Simulation summary

Within RPBE on r2SCAN geometries, an added Ta atom in a-Ta50Si20N30 (geometry-optimized from the largest cavities, site average) (remark: the same calculation in r2SCAN missed its lab check; a learned potential made the glass; other atoms move most in some hops; some hops don't start from their lowest state; an estimate, as the glass settled further at some sites; single hops understate the barrier to diffusion) is found to have a solution energy at the transition state of the lowest-barrier hop (bulk Ta reference) of 1.89 eV.

Within DFT (r2SCAN), an added Sb atom in a-NbN (geometry-optimized from the largest cavities, site average) (remark: this method missed its lab check; a learned potential made the glass; other atoms move most in some hops; an estimate, as the glass settled further at some sites; the glass settled further at some sites; single hops understate the barrier to diffusion) is found to have a solution energy at the transition state of the lowest-barrier hop (bulk Sb reference) of 4.11 eV.

Within PBEsol on r2SCAN geometries, amorphous Ta36Si14N50 with one added V atom (geometry-optimized from the largest cavities, site average) (remark: the same calculation in r2SCAN missed its lab check; a learned potential made the glass; the glass settled further at some sites; other atoms move most in some hops; an estimate, as the glass settled further at some sites; single hops understate the barrier to diffusion) is found to have a solution energy at the transition state of the lowest-barrier hop (bulk V reference) of 0.67 eV.

Within RPBE on r2SCAN geometries, an added In atom in a-W4N (geometry-optimized from the largest cavities, site average) (remark: the same calculation in r2SCAN missed its lab check; a learned potential made the glass; a lower path may be missing; other atoms move most in some hops; an estimate, as the glass settled further at some sites; single hops understate the barrier to diffusion) is found to have a solution energy at the transition state of the lowest-barrier hop (bulk In reference) of 4.41 eV.